Within HSE06-D3(BJ)//r2SCAN+rVV10, a neutral Se atom on Ge's site in clean Ge(111)-2×2 with adatoms (1.66 nm² cell) (remark: r2SCAN+rVV10 missed its lab check) is found to have a segregation energy from the sixth atomic layer to the top atomic layer (a threefold site) (negative if favourable) of -2.14 eV and a segregation energy from the sixth atomic layer to the third atomic layer (negative if favourable) of -1.16 eV.